Calculated properties

Al3As4In4Sb3 (space group #160) by DFT (PBEsol) => calculated density 5.026 g/cc, average nearest-neighbor distance ⟨d_NN⟩ 2.593 Å, a-axis length 4.313 Å, unit-cell edge length c 74.16 Å, ⟨d_NN⟩ (Al site, 4-fold coordination) 2.580 Å
CsKRb2Mg4Bi4 (space group I4mm) by PET-OMat-S (machine-learned potential) => bulk modulus K 16 GPa
CGeSn6 (space group #156), -1.2% biaxial strain in the (0001) plane by r2SCAN meta-GGA => calculated bandgap 0.0 eV
CdZnTe2 (space group R3m) by vdW-DF2 => ΔE_f -0.5 eV/atom
strontium chromate (space group #141) by HSE06 hybrid DFT (remark: doubtful: it includes the strain energy of another functional's geometry) => ΔE_f -2.2 eV/atom; vs measured: SrCrO4 (monoclinic, P21/c): formation enthalpy = -1435 kJ/mol
cobalt carbodiimide (space group #194), -3% biaxial strain in the (0001) plane by DFT-LDA => softest optical mode frequency at q = 0 (negative if unstable) 98.27 cm-1
Cu3NbTi4 (space group #123) by PBEsol+SOC => density of states N(E) averaged over approximately E_F ± 0.2 eV 1.129 states/eV per atom, maximum atom-resolved spin moment 0.641 μB, maximum magnitude of the site-projected orbital moment 0.005 μB
NaO2Sm (space group #141) by LDA+U => net magnetic moment μ 1.2 μB/atom